Relaxed structures from a DFT study of an O vacancy near the interface of amorphous SiO2 on β-Ga2O3(-201)

They can include metastable forms and reference structures, such as a clean host or a free molecule. Learned potentials proposed many of the starting structures, and made any amorphous part.

A reaction's end (Ga60O155Si33), relaxed in HSE06:
248
Lattice="10.5862 0 0 0.3246 10.5813 0 0 0 27.0751" pbc="T T T"
Ga 4.127 6.84 0.308
Ga 8.004 0.6 0.389
Ga 10.276 2.896 0.671
Ga 1.767 4.771 0.702
O 3.519 5.177 0.839
O 9.79 1.115 0.856
O 5.842 7.184 0.928
O 8.059 9.406 0.928
O 1.442 3.033 1.119
O 8.982 6.532 1.057
O 2.091 0.331 1.228
O 10.773 8.889 1.282
O 6.954 1.64 1.439
O 3.07 8.009 1.394
Ga 6.391 8.845 1.366
O 4.129 2.385 1.51
O 6.296 4.468 1.488
O 9.08 3.857 1.602
O 5.156 10.122 1.556
O 0.847 5.989 1.706
Ga 4.56 4.096 2.235
Ga 0.161 0.085 2.288
Ga 7.448 3.236 2.328
Ga 6.586 6.103 2.343
Ga 9.044 8.474 2.301
Ga 5.329 1.224 2.372
Ga 2.486 2.103 2.426
Ga 1.518 7.553 2.419
Ga 3.547 9.623 2.437
Ga 9.698 5.471 2.545
O 7.21 8.012 3.006
O 0.796 1.537 3.306
O 1.731 9.314 3.326
O 9.543 10.06 3.288
O 2.972 3.704 3.394
O 5.074 5.689 3.384
O 10.02 7.287 3.439
O 3.499 0.754 3.497
O 5.79 2.866 3.497
O 7.955 5.311 3.452
O 6.38 0.101 3.673
O 8.544 2.272 3.681
O 0.137 4.387 3.742
O 4.561 8.546 3.704
O 2.329 6.552 3.801
Ga 8.044 0.605 4.199
Ga 10.242 2.688 4.208
Ga 1.846 4.835 4.242
Ga 4.057 6.878 4.277
Ga 6.209 9.055 4.302
Ga 1.595 9.4 5.214
Ga 5.616 3.025 5.316
Ga 7.783 5.184 5.288
Ga 9.935 7.315 5.303
Ga 3.467 0.915 5.355
O 3.258 9.807 5.846
O 5.153 1.35 5.943
O 7.31 3.519 5.872
O 9.457 5.647 5.894
O 1.026 7.776 5.855
O 0.126 0.052 5.974
O 6.57 6.366 5.999
O 7.935 0.664 6.094
O 2.298 2.13 6.101
O 10.119 2.809 6.077
O 4.453 4.22 6.099
O 1.687 4.912 6.104
O 3.854 7.009 6.117
O 8.735 8.507 6.077
O 6.083 9.135 6.143
Ga 9.522 10.063 6.96
Ga 0.73 1.584 7.094
Ga 8.323 2.456 7.1
Ga 2.904 3.663 7.134
Ga 10.514 4.547 7.113
Ga 5.034 5.762 7.114
Ga 2.079 6.656 7.09
Ga 7.175 7.817 7.066
Ga 4.226 8.779 7.157
Ga 6.138 0.304 7.285
O 9.523 1.214 8.078
O 3.268 5.404 8.129
O 0.52 6.098 8.108
O 5.443 7.524 8.099
O 2.659 8.191 8.102
O 4.792 10.344 8.122
O 6.804 1.921 8.191
O 1.109 3.321 8.165
O 8.963 3.961 8.164
O 10.4 8.972 8.238
O 1.694 0.484 8.319
O 6.109 4.724 8.316
O 8.241 6.816 8.284
O 3.929 2.61 8.393
Ga 9.929 7.294 8.822
Ga 7.781 5.142 8.921
Ga 1.513 9.393 8.865
Ga 3.357 0.956 8.989
Ga 5.598 3.082 8.982
Ga 7.348 9.858 9.633
Ga 9.326 1.303 9.935
Ga 3.123 5.515 9.993
Ga 5.285 7.659 9.987
Ga 0.934 3.421 10.051
O 9.071 10.221 10.34
O 7.002 8.129 10.359
O 4.819 5.949 10.469
O 0.392 1.763 10.567
O 2.618 3.868 10.618
O 9.812 7.31 10.665
O 4.153 8.886 10.674
O 1.285 9.409 10.682
O 5.95 0.324 10.773
O 3.113 1.142 10.79
O 5.631 3.24 10.825
O 7.662 5.21 10.777
O 2.013 6.755 10.766
O 10.345 4.575 10.939
O 8.301 2.283 11.257
Ga 7.954 7.069 11.582
Ga 10.165 9.186 11.552
Ga 0.474 6.187 11.696
Ga 5.735 4.912 11.825
Ga 2.667 8.357 11.75
Ga 1.464 0.694 11.905
Ga 6.405 1.777 11.899
Ga 4.652 10.431 11.916
Ga 3.524 2.786 12.027
Ga 8.745 4.149 11.998
O 8.653 8.633 12.474
O 10.339 0.171 12.597
O 6.346 6.501 12.597
O 4.755 1.573 12.75
O 2.92 9.998 12.667
O 4.181 4.409 12.834
O 0.689 7.862 12.818
Ga 9.094 1.417 12.914
O 1.903 2.302 12.929
O 8.949 5.963 12.933
O 1.404 5.156 13.018
O 3.636 7.275 13.01
O 6.974 3.743 13.168
O 5.67 9.372 13.164
O 7.455 0.747 13.319
O 9.67 3.101 13.342
Ga 7.448 9.518 13.481
Ga 3.08 5.676 13.584
Ga 0.822 3.54 13.735
Ga 5.37 7.643 13.719
Si 8.389 6.599 14.399
Si 0.532 7.902 14.447
O 7.353 7.863 14.505
Si 6.973 3.9 14.82
O 0.839 9.403 14.931
O 9.748 7.254 15.025
O 1.628 6.878 15.06
O 7.783 5.282 15.162
O 0.732 4.196 15.444
O 4.82 7.26 15.411
O 7.629 2.572 15.507
O 5.482 4.001 15.49
O 9.246 0.431 15.615
O 3.123 5.174 15.634
Si 1.482 5.51 15.937
Si 0.47 10.465 16.083
O 1.137 1.162 16.29
Si 8.084 1.298 16.382
O 3.218 2.822 16.431
Si 4.165 4.123 16.397
Si 4.85 8.058 16.765
O 3.902 9.397 16.835
O 6.847 0.38 16.895
O 6.374 8.511 17.149
Si 2.104 2.026 17.292
O 0.931 5.937 17.366
O 0.496 9.58 17.423
O 8.878 1.759 17.7
O 4.476 4.612 17.915
O 4.246 7.177 18.005
Si 6.738 9.824 18.002
O 3.012 1.077 18.203
O 8.05 4.162 18.189
O 1.28 2.958 18.335
Si 3.799 10.135 18.283
Si 10.751 6.284 18.747
O 9.131 6.432 18.705
Si 4.859 5.933 18.81
O 6.458 6.154 18.829
O 5.349 10.161 18.824
Si 8.418 2.749 18.865
Si 0.984 9.226 18.921
O 7.975 9.559 19.025
Si 7.881 5.484 19.107
O 2.569 9.47 19.131
O 0.742 7.677 19.27
O 7.061 2.204 19.572
Si 0.601 3.467 19.725
O 0.535 5.079 19.737
O 9.691 2.862 19.847
O 10.54 10.106 19.824
O 4.289 5.896 20.325
Si 8.996 9.814 20.264
O 7.888 4.991 20.647
O 8.116 0.47 21.119
Si 6.945 1.563 21.064
O 1.369 3.081 21.068
O 5.504 0.876 21.311
O 9.095 8.576 21.306
O 3.326 10.275 21.726
Si 4.386 5.59 21.93
Si 7.295 4.363 22.019
O 3.529 2.299 22.122
O 7.324 2.747 22.089
Si 4.132 0.824 22.163
O 5.731 4.728 22.159
Si 2.331 3.341 22.331
O 3.03 4.795 22.34
O 0.884 8.8 22.528
Si 9.825 8.668 22.756
Si 2.164 9.783 22.81
O 4.516 6.873 22.914
O 8.262 4.93 23.171
O 1.192 0.595 23.276
O 9.288 10.008 23.51
O 9.327 7.352 23.558
O 4.508 0.551 23.711
O 1.491 3.09 23.721
O 3.048 9.2 24.025
Si 8.277 6.234 24.123
O 6.745 6.665 24.247
Si 0.945 1.714 24.389
Si 5.231 7.196 24.364
O 5.527 8.784 24.593
Si 4.393 9.899 24.638
O 9.957 1.593 24.754
Si 9.014 0.246 24.9
O 8.731 5.812 25.597
O 4.313 6.705 25.582
O 7.702 0.738 25.67
O 1.705 1.404 25.8
O 9.926 9.698 25.925
O 4.093 10.434 26.137
O 0.238 7.23 26.32
O 1.803 9.369 26.347
Si 2.274 0.154 26.675
O 10.712 4.637 26.729
Si 0.371 8.779 26.707
Si 9.792 6.04 26.769
